{"formula": "HfO2", "sg": "Pca21", "case": "C on O's site next to C on O's site, charge +1, spin 1/2, on the O site with 4 Hf at a mean 2.18 Å and the O site with 4 Hf at a mean 2.18 Å, about C1 symmetry, nucleus: Hf with 5 O at 2.03 to 2.22 Å and 2 C at 2.23 to 2.26 Å, 2.23 Å from the atom with the most spin", "xc": "DD-PBE0 on HSE06 geometries", "remark": "hardly checked against measurements for such a metal; the electron may be partly the host's own; the orbital term is left out, and may be large; the isotropic part lacks core polarization", "¹⁷⁷Hf Fermi contact hyperfine interaction [MHz]": -25.5, "¹⁷⁷Hf dipolar HFC A_dip (A∥ = A_iso + 2A_dip) [MHz]": 9.53}